{"compound": "Ge2 Mn1 Pd3", "space_group": "Pnma", "system": "(110) surface plane", "method": "DFT (r2SCAN)", "WF [eV]": 4.45}
{"compound": "C1 Ti3 V3", "space_group": "Fd-3m", "method": "DFT (r2SCAN)", "cell volume per atom [Å^3/atom]": 13.7}
{"compound": "anti-K2NiF4-type Ca4Bi2O", "method": "hybrid DFT (HSE06)", "theoretical lowest direct bandgap [eV]": 1.74}
{"compound": "ordered Mg0.5Zn0.5TiO3", "space_group": "R3", "system": "V_O^0, O-rich", "method": "DFT (r2SCAN)", "defect formation energy [eV]": 5.64}
{"compound": "Sb1 Sc6 Se4", "space_group": "Cmcm", "method": "r²SCAN+rVV10", "crystal elongation from the Wulff construction": 1.2, "flatness of the Wulff polyhedron": 1.014, "percentage of total facet area from the dominant form in the equilibrium morphology [%]": 49, "weighted surface energy of the Wulff shape [J m⁻²]": 0.89, "E_f of a 5 nm nanoparticle [eV per atom]": -1.404, "sphericity (Wulff construction)": 0.88}
{"compound": "Au1 Ba2 Lu1 O4", "space_group": "P4/mmm", "method": "hybrid DFT (HSE06)", "theoretical E_gap [eV]": 2.82}
{"compound": "Pb2 S5", "space_group": "P1", "method": "derived from a search for surface states (r²SCAN+rVV10)", "remark": "a learned potential puts a cut that couldn't be used 0.06 J/m² lower; a narrow gap among heavy atoms, without spin-orbit coupling", "semi-local surface gap normalised to the bulk value, Eg,surf/Eg,bulk [%]": 0.00}
{"compound": "Ru5 Ta1", "space_group": "P-62m", "method": "DFT (r2SCAN)", "G [GPa]": 155, "modulus of elasticity in tension [GPa]": 397}
{"compound": "ε-Bi2O3", "system": "V_O^0, O-rich", "method": "DFT (r2SCAN)", "defect formation energy [eV]": 3.33}
{"compound": "N3 Zr4", "space_group": "C2/m", "method": "DFT (r2SCAN)", "E_surf for the lowest-energy termination of the most easily formed face in the N-rich limit [J m⁻²]": 1.62, "work function Φ for the most stable facet and termination at the N-rich limit [eV]": 2.79}
{"compound": "Gd1 K1 Na1 Nb1 O5", "space_group": "P4/nmm", "method": "DFT (r2SCAN)", "density [g/cm³]": 4.95, "formation energy with respect to competing phases [meV/atom]": -7, "cohesive energy (E_coh) [eV per atom]": 5.86}
{"compound": "SmPt3Se4", "space_group": "Pm-3n", "method": "DFT (r2SCAN)", "E_f [eV per atom]": -0.84}
{"compound": "Ag1 Cu1 Ge1 Hg1 S4", "space_group": "I-4", "method": "r²SCAN+rVV10", "G [GPa]": 20, "modulus of elasticity in tension [GPa]": 56}
{"compound": "In2 S1 Se2", "space_group": "I4_1md", "method": "HSEsol", "magnetic moment per atom [μ_B/atom]": 0.00}
{"compound": "Fe3 Nd3 O12 Sc2", "space_group": "Ia-3d", "method": "r²SCAN+U", "bulk modulus B [GPa]": 155}
{"compound": "Li1 Sn1 Te2", "space_group": "R-3m", "system": "(0001) surface plane", "method": "r²SCAN+rVV10", "surface energy σ [J m⁻²]": 0.43}
{"compound": "Co4 Ga3 V1", "space_group": "I4/mmm", "method": "DFT (r2SCAN)", "current spin polarisation (positive for majority spin) [%]": 0.00, "minimum plasma frequency over all directions [eV]": 1.21, "maximum plasma frequency over all directions [eV]": 4.21, "ρ0λ [10⁻¹⁶ Ω m²]": 15.4, "ρ × λ (best axis) [10⁻¹⁶ Ω m²]": 11.0, "ρ0λ along the worst transport axis [10⁻¹⁶ Ω m²]": 80.9}
{"compound": "Al4 Ga2 O9", "space_group": "C2/m", "system": "(100) surface plane", "method": "DFT (r2SCAN)", "ionization potential (IP) [eV]": 7.10}
{"compound": "CaPt3Ga2", "space_group": "P6/mmm", "method": "DFT (r2SCAN)", "E_f [eV per atom]": -0.94}
{"compound": "BaCaZn", "space_group": "Cmcm", "method": "r²SCAN+rVV10", "magnetic moment per atom [μ_B/atom]": 0.00}
{"compound": "P1 Rh1 S1", "space_group": "P2_13", "system": "(210) surface plane", "method": "DFT (r2SCAN)", "surface energy σ [J m⁻²]": 1.72}
{"compound": "La1 Mn1 O6 Sb1 Sr1", "space_group": "P2_1", "method": "r²SCAN+U", "bulk modulus B [GPa]": 142}
{"compound": "Sr2Al2O5", "space_group": "Ima2", "method": "DFT (r2SCAN)", "E_f [eV per atom]": -3.21}
{"compound": "SrCu4Ga2", "space_group": "I4/mmm", "method": "DFT (r2SCAN)", "E_f [eV per atom]": -0.11}